compound & space group & method & result \\
\hline
RuS$_{3}$Ti & R$\bar{3}$ & r2SCAN+rVV10 & calculated density 4.95 g/cc; E$_{compound}$ − E$_{competing}$ phases 25 meV atom⁻¹; cohesion energy 5.31 eV/atom \\
Cd$_{5}$CuPd$_{6}$ & Immm & r²SCAN & mean atomic volume 16 Å³ per atom \\